Computed values

Crystal	System	Method	Result
the second intermediate in the aqueous cleavage of the Si-O bond of Si(OH)2F-OSiH3 (a cluster model of SiO2) by HF	3 further explicit waters, etchant at 1 mol/L, associative path; at this point: adduct	ωB97M-V/SMD//B3LYP-D4	Wiberg bond order between the central Si and the leaving O 0.40; net atomic charge of the silicon centre from intrinsic atomic orbitals 1.98 e; q_IAO(leaving O) -0.86 e
the first transition state in the aqueous cleavage of the Si-O bond of Si(OH)3-OTi(OH)3 (a cluster model of a silicate of Ti) by HF with H3O⁺	3 further explicit waters, etchant at 1 mol/L, its parts already together, associative path; at this point: Si-F forms	ωB97M-V/SMD//B3LYP-D4	Wiberg bond order between the central Si and the leaving O 0.70; net atomic charge of the silicon centre from intrinsic atomic orbitals 1.92 e; q_IAO(leaving O) -0.84 e; Wiberg bond order of the Si–F bond being formed 0.20
intermediate in the aqueous cleavage of the Si-O bond of Si(OH)2-O in the ring Si(OH)2O(Si(OH)2O) (a cluster model of strained SiO2) by acid hydrolysis with H3O⁺	3 further explicit waters, etchant at 1 mol/L, associative path; at this point: adduct	ωB97M-V/SMD//B3LYP-D4	Wiberg bond order between the central Si and the leaving O 0.59; net atomic charge of the silicon centre from intrinsic atomic orbitals 1.89 e; q_IAO(leaving O) -1.01 e
first intermediate in the aqueous cleavage of the Si-O bond of Si(OH)3-OGe(OH)3 (a cluster model of SiGe's oxide) by HF	3 further explicit waters, etchant at 1 mol/L, associative path; at this point: adduct	ωB97M-V/SMD//B3LYP-D4	Wiberg bond order between the central Si and the leaving O 0.52; net atomic charge of the silicon centre from intrinsic atomic orbitals 1.92 e; q_IAO(leaving O) -0.97 e; WBI of the newly formed Si–F bond 0.49
third intermediate in the aqueous cleavage of the Si-O bond of SiF3-OSi(CH3)3 (a cluster model of a silylated oxide or low-k film) by H3PO4	3 further explicit waters, etchant at 1 mol/L, associative path; at this point: adduct	ωB97M-V/SMD//B3LYP-D4	Wiberg bond order between the central Si and the leaving O 0.44; net atomic charge of the silicon centre from intrinsic atomic orbitals 1.96 e; q_IAO(leaving O) -0.82 e
third transition state in the aqueous cleavage of the Si-O bond of Si-OH at a corner of the cage Si4O6, whose other corners bear H (a cluster model of SiO2) by HF2⁻	3 further explicit waters, etchant at 1 mol/L, associative path; at this point: Si-O breaks and H transfer	ωB97M-V/SMD//B3LYP-D4	Wiberg bond order between the central Si and the leaving O 0.09; net atomic charge of the silicon centre from intrinsic atomic orbitals 1.88 e; q_IAO(leaving O) -0.80 e
second transition state in the aqueous cleavage of the Si-O bond of Si(OSiH3)(OH)2-OSiH3 (a cluster model of SiO2) by HF2⁻ with NH4⁺	3 further explicit waters, etchant at 1 mol/L, its parts already together, associative path; at this point: H transfer	ωB97M-V/SMD//B3LYP-D4	Wiberg bond order between the central Si and the leaving O 0.44; net atomic charge of the silicon centre from intrinsic atomic orbitals 1.91 e; q_IAO(leaving O) -0.92 e
third intermediate in the aqueous cleavage of the Si-O bond of SiF3-OAs(OH)2 (a cluster model of arsenic-doped oxide) by OH⁻	3 further explicit waters, etchant at 1 mol/L, associative path; at this point: adduct	ωB97M-V/SMD//B3LYP-D4	Wiberg bond order between the central Si and the leaving O 0.33; net atomic charge of the silicon centre from intrinsic atomic orbitals 1.93 e; q_IAO(leaving O) -0.78 e